Crystal & Space group & Case & Functional & Bond distance r_Al–Sb (bond with the largest elongation, ε$_{tensile}$ = 27.5%) [Å] & Bond distance r_Al–Sb (bond with the largest elongation, ε$_{tensile}$ = 30%) [Å] & Bond distance r_Al–Sb (bond with the largest elongation, ε$_{tensile}$ = 32.5%) [Å] & Bond distance r_Al–Sb (bond with the largest elongation, ε$_{tensile}$ = 33.8%) [Å] & Bond distance r_Al–Sb (bond with the largest elongation, ε$_{tensile}$ = 35%) [Å] \\
\hline
Al1 Sb1 & F$\bar{4}$3m & [100] tensile deformation with full transverse and shear relaxation & DFT-r2SCAN & 2.858 & 2.876 & 2.890 & 2.899 & 2.897 \\